otherwise unpassivated Ge(001)-(2×1), reaction H* + H* → H2(g) (recombinative desorption) at the two atoms of one dimer (Ge-H and Ge-H), 2.56 nm² cell | transition-state theory on r2SCAN+rVV10 (remark: this method missed its lab check on barriers; a higher saddle may lie on the way; other bonds change too; the surface rearranged as it relaxed) | log10 of the rate constant of crossing the barrier in s⁻¹ (300 °C): -2.9 | log10 of the rate constant of crossing the barrier in s⁻¹ (400 °C): -0.4 | log10 of the rate constant of crossing the barrier in s⁻¹ (500 °C): 1.4